{"compound": "orthorhombic InS", "space_group": "Pnnm", "method": "PBEsol", "directional harmonic mean hole mass ⟨1/m_h*⟩⁻¹ [m_e]": 0.326, "Hill shear modulus [GPa]": 19.85, "VRH-averaged elastic modulus E [GPa]": 49.60, "VRH Poisson's ratio": 0.249, "polycrystalline P-wave velocity [km/s]": 3.357}
{"compound": "Cr2AgScO8", "space_group": "No. 119", "system": "at 12 GPa", "method": "PBEsol", "remark": "doubtful: the gap is so narrow that the bands may be inverted", "directional harmonic mean hole mass ⟨1/m_h*⟩⁻¹ [m_e]": 1.643}
{"compound": "Al2GaAs3", "space_group": "No. 156", "method": "WC", "directional harmonic mean hole mass ⟨1/m_h*⟩⁻¹ [m_e]": 0.164}
{"compound": "AcLi2NaP2", "space_group": "No. 164", "method": "PBEsol", "directional harmonic mean hole mass ⟨1/m_h*⟩⁻¹ [m_e]": 0.436, "Hill shear modulus [GPa]": 42.30, "VRH-averaged elastic modulus E [GPa]": 100.2, "elastic constant C11 [GPa]": 113.5, "elastic constant C12 [GPa]": 25.57}
{"compound": "ordered Mg0.5Zn0.5O", "space_group": "No. 122", "system": "biaxial ε_∥ = +1.5%, (001) plane", "method": "LAK", "directional harmonic mean hole mass ⟨1/m_h*⟩⁻¹ [m_e]": 1.139}
{"compound": "In3Al2P3As2", "space_group": "R3m", "system": "-3.6% biaxial strain in the (0001) plane", "method": "PBEsol", "directional harmonic mean hole mass ⟨1/m_h*⟩⁻¹ [m_e]": 0.165, "strain energy [meV/atom]": 30.15, "half-trace of the in-plane stress tensor (compression negative) [GPa]": -5.721}
{"compound": "C4H3N3", "space_group": "No. 7", "system": "uniaxial ε_[001] = +4.5%, ε_⊥ = 0", "method": "r2SCAN+D3(BJ)-ATM", "directional harmonic mean hole mass ⟨1/m_h*⟩⁻¹ [m_e]": 5.684, "strain energy [meV/atom]": 3.165, "uniaxial stress (+ tensile, − compressive) [GPa]": 1.898}
{"compound": "CaOF", "space_group": "No. 12", "system": "biaxial ε_∥ = +2.4%, (001) plane", "method": "HSE06", "remark": "doubtful", "directional harmonic mean hole mass ⟨1/m_h*⟩⁻¹ [m_e]": 6.585}
{"compound": "LiLuNiGe", "space_group": "F-43m", "system": "on the lattice of LiLuNiSi", "method": "LDA", "directional harmonic mean hole mass ⟨1/m_h*⟩⁻¹ [m_e]": 0.323, "max. atomic spin moment m_s [Bohr magnetons]": 0.000}
{"compound": "thallium lead iodide", "space_group": "No. 63", "system": "biaxial ε_∥ = +2.4%, (001) plane", "method": "LAK", "directional harmonic mean hole mass ⟨1/m_h*⟩⁻¹ [m_e]": 0.808}
{"compound": "double perovskite Sr2AlTaO6", "space_group": "Fm-3m", "system": "+1.5% biaxial strain in the (110) plane, other dimensions held", "method": "PBEsol", "remark": "doubtful", "directional harmonic mean hole mass ⟨1/m_h*⟩⁻¹ [m_e]": 1.135}
{"compound": "Cs3SbO4", "space_group": "No. 44", "method": "HSE06", "remark": "doubtful", "directional harmonic mean hole mass ⟨1/m_h*⟩⁻¹ [m_e]": 3.977}